Simulation summary

Compound	Symmetry	System	Theory	Remark	S 2p BE shift vs. pristine crystal [eV]	Initial-state term of ΔE$_B$(S 2p) (defective minus perfect crystal) [eV]	Screening contribution to the S 2p binding-energy shift with respect to the pristine crystal [eV]
zinc-blende ZnS	F-43m	Al on Zn's site next to Al on Zn's site, charge 0, atom: S with 2 Zn at 2.32 Å and 2 Al at 2.38 to 2.39 Å, 2.4 Å from the defect	r²SCAN ΔSCF	such values missed their lab check, which had only other elements	-0.29	-0.16	-0.13